Al diffusion along the Σ3 (111)[1-10] symmetric tilt grain boundary in fcc Cu was studied in DFT (PBEsol) (remark: the same calculation in r2SCAN missed its lab check), where its energy barrier for migration along [1-10] of the pair formed by Al on a Cu site and a Cu vacancy equals 0.79 eV and its energy barrier for migration along [11-2] of the pair formed by Al on a Cu site and a Cu vacancy equals 0.79 eV.